Simulation summary

| Formula | Symmetry | System | Theory | Remark | Result | lab value |
|---|---|---|---|---|---|---|
| LiSbO2 | #51 | (001) plane strained biaxially by +3%, remaining dimensions unchanged | PET-OMAD-S+D3(BJ) (machine-learned potential) | doubtful: it relaxed to a cell whose proportions differ from the given one's by over 8% | E(ε) − E(0) 12.86 meV per atom; mean in-plane stress σ∥ (positive = tensile) 5.421 GPa | - |
| diniobium pentoxide (Nb2O5) | #65 | +1.6% strain along [100], no Poisson relaxation | PW91 | doubtful: it includes the strain energy of another functional's geometry | E(ε) − E(0) -10.21 meV per atom | - |
| TlO4I | #216 | - | PBE | doubtful | hole effective mass mh* harmonically averaged over directions 3.023 m_0 | - |
| MgCd2ZnO4 | P3m1 | -4.5% biaxial strain in the (0001) plane | MACE-MPA-0+D3(BJ) (machine-learned potential) | - | volume 13.5 A^3/atom | - |
| orthorhombic barium dibromide | #62 | - | PBEsol+D3 | without LO-TO splitting | top zone-centre optical mode 141 cm⁻¹ | - |
| SnVS4 | #65 | - | PW91 | - | volume 21.5 A^3/atom | - |
| CoFe7 | #71 | (001)-plane biaxial strain: +0.5% | PBEsol | - | volume 11.0 A^3/atom | - |
| TiMg2GeO6 | #146 | at a pressure of 10 GPa | rigid-ion Morse (force field) | - | volume 9.7 A^3/atom | - |
| GeZnO2 | #129 | - | LDA | - | calculated energy gap 0.00 eV | - |
| trihafnium tetranitride (Hf3N4) | #220 | - | PBEsol | - | B0 138 GPa | Hf3N4 (cubic (c-Hf3N4), I-43d): bulk modulus = 227 GPa |
| BiAuH4 | #65 | - | LDA | doubtful: it includes the strain energy of another functional's geometry | E_form 0.26 eV/atom | - |
| InAlO3 | R3m | - | PBE | - | static dielectric constant ε0 10.6 | - |